1. rhombohedral Cd₄S₂SnTe₃ (R3m, #160): LDA average volume per atom 30.5 Å^3/atom